Q: What does r2SCAN ΔSCF give for Ga on the Zn site adjacent to a Zn vacancy (GaZn–VZn) in InGaZnO₄ (P2/m) (Ga and Zn ordered in rows, charge -1, atom: O with 3 In at 2.09 to 2.10 Å, 2.0 Å from the defect) (remark: such values missed their lab check)?
A: The core-level O 1s binding-energy shift (relative to the same site in the perfect crystal) is -1.17 eV, the core-level O 1s binding-energy shift (relative to the mean over O's sites in the perfect crystal) is -1.41 eV, the initial-state part of the O 1s shift (relative to the same site in the perfect crystal) is -1.12 eV and the final-state (screening) part of the O 1s shift (relative to the same site in the perfect crystal) is -0.05 eV.